{"formula": "aluminum nitride", "sg": "P63mc, No. 186", "case": "ordered alloy formed by replacing 1 out of every 8 Al atoms with Zn, wurtzite-type, uncharged Al7ZnN8 cell in space group P3m1, [0001] tensile loading with all other stresses relaxed to zero", "xc": "PBEsol", "remark": "not checked against measurements; earlier instabilities weren't tested", "ideal tensile strength (first peak of the true stress) [GPa]": 39.6, "engineering tensile strain at the peak stress [%]": 16.2, "change in the ideal tensile strength from the pure host's [%]": -3.6}
{"formula": "barium titanate", "sg": "P4mm, No. 99", "case": "tetragonal perovskite structure, in tension along [001], other stresses relaxed", "xc": "RPBE", "remark": "the same calculation in r2SCAN missed its lab check; in r2SCAN the structure is unstable, or nearly so, even before it's strained; another distortion may set in much earlier; the functionals may not fail in the same way; earlier instabilities weren't tested", "ideal tensile strength (first peak of the true stress) [GPa]": 12.0}
{"formula": "the Σ9 (114)[1-10] symmetric tilt grain boundary in bcc Mo", "case": "pulled along its normal at 0 K with the lateral lattice held, 36-site bicrystal 4.5 Å across at its narrowest with boundaries 14 Å apart, 520 eV cutoff", "xc": "r²SCAN", "remark": "not checked against measurements; usually a few % past an instability", "ideal tensile strength (the highest normal stress) [GPa]": 27.3}
{"formula": "nickel monoaluminide", "sg": "Pm-3m, No. 221", "case": "uniaxial tension along [111] superimposed on a constant hydrostatic tensile stress of 2 GPa, other stress components relaxed, stress and strain relative to the hydrostatic state", "xc": "r²SCAN", "remark": "not checked against measurements; in r2SCAN an instability sets in before the peak", "ideal tensile strength (first peak of the true stress) [GPa]": 24.5, "engineering tensile strain at the peak stress [%]": 25}
{"formula": "gallium nitride", "sg": "P63mc, No. 186", "case": "ordered alloy formed by replacing 1 out of every 6 Ga atoms with Sc, wurtzite-type, uncharged Ga5ScN6 cell in space group P31m, [0001] tensile loading with all other stresses relaxed to zero", "xc": "RPBE", "remark": "not checked against measurements; earlier instabilities weren't tested", "ideal tensile strength (first peak of the true stress) [GPa]": 22.9, "engineering tensile strain at the peak stress [%]": 12.5, "change in the ideal tensile strength from the pure host's [%]": -12.2}
{"formula": "titanium nitride", "sg": "Fm-3m, No. 225", "case": "stretched along [211], otherwise unconstrained", "xc": "RPBE", "remark": "the same calculation in r2SCAN missed its lab check", "ideal tensile strength (first peak of the true stress) [GPa]": 35.4}
{"formula": "lithium niobate", "sg": "R3c, No. 161", "case": "LiNbO3 prototype, [10-10] tensile loading, all other stresses zero", "xc": "RPBE", "remark": "the same calculation in r2SCAN missed its lab check; the functionals may not fail in the same way", "ideal tensile strength (first peak of the true stress) [GPa]": 4.10}
{"formula": "molybdenum disilicide", "sg": "I4/mmm, No. 139", "case": "C11b-type structure, tensile axis [111], uniaxial stress state", "xc": "RPBE", "remark": "the same calculation in r2SCAN missed its lab check; in r2SCAN an instability sets in before the peak", "ideal tensile strength (first peak of the true stress) [GPa]": 35.5}
{"formula": "carbon", "sg": "Fd-3m, No. 227", "case": "uniaxial tension along [111] superimposed on a constant hydrostatic tensile stress of 2 GPa, other stress components relaxed, stress and strain relative to the hydrostatic state", "xc": "HSE06 on r2SCAN geometries", "remark": "not checked against measurements", "ideal tensile strength (estimated at r2SCAN's peak strain) [GPa]": 95.4}
{"formula": "ruthenium", "sg": "P63/mmc, No. 194", "case": "pulled along [2-1-10] under a steady isostatic pressure of 4 GPa, otherwise free to deform, stress and strain zeroed after pressurization", "xc": "RPBE", "remark": "not checked against measurements", "ideal tensile strength (first peak of the true stress) [GPa]": 29.0, "engineering tensile strain at the peak stress [%]": 12.5}
{"formula": "silicon", "sg": "Fd-3m, No. 227", "case": "pulled along [111] under a steady isostatic pressure of 4 GPa, otherwise free to deform, stress and strain zeroed after pressurization", "xc": "RPBE", "remark": "not checked against measurements", "ideal tensile strength (first peak of the true stress) [GPa]": 22.8, "engineering tensile strain at the peak stress [%]": 20}
{"formula": "tungsten disilicide", "sg": "I4/mmm, No. 139", "case": "C11b-type structure, tensile axis [100], uniaxial stress state", "xc": "r²SCAN", "remark": "this method missed its lab check; in r2SCAN an instability sets in before the peak", "ideal tensile strength (first peak of the true stress) [GPa]": 40.4, "ratio of the ideal strength to the Young's modulus": 0.097}